Simulation summary

Compound	Symmetry	System	Functional	Remark	Result
Tl4PbTe3	I4/mcm, tetragonal	(001) face	r²SCAN+rVV10	-	ionization potential (IP) 4.52 eV
BaIrO2	Cmcm, orthorhombic	(110) face	DFT (r2SCAN)	-	work function φ 1.96 eV
Ca8HfSn15O40	Cm	-	hybrid DFT (HSE06)	-	V/N 14.2 Å^3/atom
double perovskite Ca2CrTaO6	-	-	hybrid DFT (HSE06)	-	formation energy per atom -2.98 eV/atom
TaNb4C4	Cm, monoclinic	neutral V_C	DFT (r2SCAN)	-	M_tot(with vacancy) − M_tot(pristine) 0.00 μ_B
RbBiSiS4	P2_1/c, monoclinic	-	DFT (r2SCAN)	-	optical dielectric constant calculated with r2SCAN 5.28
chalcopyrite NaPN2	-	(110) face	r²SCAN+rVV10	-	ionization potential (IP) 5.45 eV
ZnGaPbBi3	Imm2, orthorhombic	-	r²SCAN+rVV10	-	net magnetic moment μ 0.00 μB/atom
PdZn3	I4/mmm, tetragonal	(213) face	DFT (r2SCAN)	-	surface energy per unit area 1.28 J m-2
SmSb3Se6	P21/m	-	the study of doping limits (r²SCAN+rVV10, against HSE06's band edges)	-	p-type doping limit above the VBM 0.08 eV; n-type Fermi-level pinning position below the conduction band edge 0.68 eV
Hf2Ti3Ge4	Pnma	(021) surface	DFT (r2SCAN)	-	surface energy per unit area 1.96 J m-2
Hg3GeO2F6	P-3m1	(10-11) surface	r²SCAN+rVV10	-	electron affinity (semilocal DFT) 5.89 eV; semi-local DFT ionization potential (IP) 8.16 eV
dry ice (carbon dioxide)	-	Ga_C	r²SCAN+rVV10, against HSE06's band edges	relaxed again to a volume 8% smaller than its try's	acceptor CTL w.r.t. VBM 3.94 eV; trap depth of the deepest defect level, relative to the nearest band edge 3.94 eV; defect luminescence band maximum 3.74 eV; classical barrier for nonradiative carrier capture 3.31 eV
P	C2/m	-	r²SCAN+rVV10	no self-trapped carrier was found	self-trapping energy E_ST for electrons 0.00 eV
In3AsSe3	R3m, rhombohedral	-	r²SCAN+rVV10	-	G 20 GPa; Young's modulus 52 GPa
CaSn3Te4	Pm-3m, cubic	-	optB86b-vdW	-	density 5.88 g cm⁻³
Mg2SeS	P-4m2, tetragonal	-	hybrid DFT (HSE06)	-	calculated E_g^dir 3.84 eV
magnesium iodate	P3, trigonal	-	the RPA on parting layers (on PBEsol's orbitals, with r²SCAN+rVV10's spacing and relaxation)	-	ACFDT-RPA exfoliation energy E_exf 54.5 meV/Å^2
Pd7Au5	C2/m	-	DFT (r2SCAN)	-	density 14.95 g cm⁻³; decomposition energy ΔE_d (compound minus competing phases) 36 meV per atom; cohesive energy E_c 3.87 eV/atom; density of states at the Fermi level 1.00 per eV per atom
CaCu2Al	R-3m, rhombohedral	(01-12) face	DFT (r2SCAN)	-	surface energy per unit area 1.05 J m-2
CuGa11Se30	P1, triclinic	-	r²SCAN+rVV10	-	formation energy per atom -0.42 eV/atom
CaTi2O4	Cmcm, orthorhombic	-	DFT (r2SCAN)	-	density 4.44 g cm⁻³; decomposition energy ΔE_d (compound minus competing phases) 32 meV per atom; cohesive energy E_c 6.49 eV/atom; density of states at the Fermi level 0.39 per eV per atom
ScZn8Si7Sb16	I-4, tetragonal	-	HSEsol	-	formation energy per atom -0.02 eV/atom
Ag3Au2Sn	Fddd, orthorhombic	(110) face	DFT (r2SCAN)	-	*COOH adsorption energy ΔE from r2SCAN -0.53 eV; *HCOO adsorption energy ΔE from r2SCAN -1.11 eV; adsorption energy of COOH relative to that of HCOO at the r²SCAN level 0.581 eV